First-principles data

- β-quartz-type AlPO₄: r²SCAN calculated energy gap 6.23 eV; vs experiment: AlPO4 (phase not stated): optical gap = 8.1 eV
- HfSeS on In2Se3-oct: r2SCAN+rVV10 with HSE06 band edges (remark: this method failed a lab check: barrier for holes) valence band offset of In₂Se₃-oct with respect to HfSeS -0.750 eV